[DFT-HSE06] C_O point defect close to the interface of amorphous HfO2 on amorphous In2O3, a-In2O3 side of interface 1, d = 6.4 Å (remark: one site in one model; one charge is only metastable; the glass itself may hold the carrier; includes a wider rearrangement of the stack; a lower state of another sort isn't counted; an unsure charge correction; this method missed its lab check): +6/+4 CTL referenced to the VBM of amorphous In2O3 = 2.85 eV